First-principles data

formula  case  method  remark  ¹⁷O quadrupolar coupling constant C_Q [MHz]  η (EFG)
underdense amorphous InGaZnO4 of density 5.24 g/cm³  O atom (of a hydroxyl; neighbours In at 2.11 Å (which has 5 O), Zn at 2.17 Å (4 O), Zn at 2.19 Å (4 O); H at 0.973 Å; 0.97 Å from the defect) at interstitial H (charge +1; as a hydroxyl; nearest metals In at 2.6 Å, Zn at 2.7 Å, Zn at 2.7 Å, Zn at 2.7 Å and Ga at 3.3 Å)  r2SCAN  such values missed their lab check; a learned potential made the glass  -5.81  0.64